At the AFQMC on cohesion (with the RPA's size correction) level, RbAgH2 (#71) shows a cohesive energy from auxiliary-field quantum Monte Carlo of 2.13 eV atom⁻¹ and a relative correlation contribution to the cohesive energy of 44 %.

According to AFQMC on cohesion (with the RPA's size correction), CsAg3O2 (P-3m1) has a cohesive energy from auxiliary-field quantum Monte Carlo of 2.85 eV atom⁻¹ and a relative correlation contribution to the cohesive energy of 69 %.